formula	system	functional	remark	ΔE_m for three-dimensional migration [eV]
zincblende zinc telluride	Asᵢ migration, +1 charge state	RPA+ on HSE06's orbitals	this method missed its lab check	0.82